alpha-quartz GeO2, palladium interstitial defect (Pd_i); DD-RSH-CAM (remark: a lower state may be missing; a further charge may be stable; this method missed its lab check); minimum stable charge q_min: -2 e